Au3Ag2 (1 1 0) in P4/m, No. 83, 13.5 Å thick film; r2SCAN; DOS within ~0.2 eV of EF 0.302 states/eV per atom